Calculated properties

compound & space group & theory & remark & result \\
\hline
Ca$_2$Si$_5$N$_8$ (1 1 0) & Cc, #9 & r2SCAN+rVV10 & may be polar & surface formation energy 2.40 J/m^2 \\
Fe$_5$Ti$_3$P$_4$ & Pm, #6 & r²SCAN & - & largest site-resolved magnetic moment 2.75 μ_B; spontaneous magnetization 0.00 T; spin polarization ratio at the Fermi energy (absolute value) 0.00 %; energy of the lowest non-ferromagnetic order relative to the ferromagnetic state -26 meV per magnetic atom \\